Computed values

With DFT-PBEsol, we obtain for CuHg2AlTe4 in Pmn21 (-2% uniaxial strain along [100]) a median optical excitation energy of 3.168 eV, an elastic strain energy of 2.016 meV atom⁻¹ and a uniaxial stress σ (positive in tension) of -1.041 GPa.